Computed values

Hf3Sn2Ta (P-3m1) (with the lattice vectors of Ti3TaSn2) was studied in PET-OMAD-S (machine-learned potential), where its shear modulus (Hill average) equals 68.07 GPa, its Young's modulus (Hill average) equals 185.1 GPa, its elastic constant C11 equals 354.7 GPa, its elastic constant C12 equals 192.0 GPa, its elastic constant C13 equals 125.6 GPa and its elastic constant C33 equals 386.3 GPa.
O2Rb5RhS (P4/mmm) was studied in GGA-PBEsol (remark: doubtful), where its hole mass (harmonic mean over directions) equals 3.208 m_e.